Calculated properties

BiSb3SSeTe4 in Cm
functional: r2SCAN+D3(BJ)
atomic volume: 30.6 Å³/atom

AlGaTe5 in I-4, tetragonal
functional: GGA-PBEsol
atomic volume: 30.3 Å³/atom

ZrTa2Mo in P4/mmm, tetragonal
functional: DFT-LDA
atomic volume: 17.5 Å³/atom

ScZrRuPt in F-43m, cubic
functional: MS-B86bl
atomic volume: 17.5 Å³/atom

Y6In3PN2 in C2/m
functional: r2SCAN+SOC
atomic volume: 22.8 Å³/atom

TiPtAu in P4/nmm, tetragonal
functional: HSE12s
atomic volume: 16.0 Å³/atom

Ta2Au in P4/nmm
functional: MACE-MPA-0 (machine-learned potential)
atomic volume: 17.8 Å³/atom

BaPt3 in R-3m, rhombohedral, ε_[11-20] = -1.5%, uniaxial
functional: HSE06 hybrid DFT
atomic volume: 24.3 Å³/atom